DFT results

Calculations on ZrSiO4 (Cmmm) with r2SCAN meta-GGA yield a lowest optical phonon at the zone centre (negative if imaginary) of 143.3 cm⁻¹.
With r2SCAN meta-GGA, we obtain for ordered Mg0.2Zn0.8O (R3m) (remark: doubtful: it includes the strain energy of another functional's geometry) a formation energy of -1.90 eV/atom.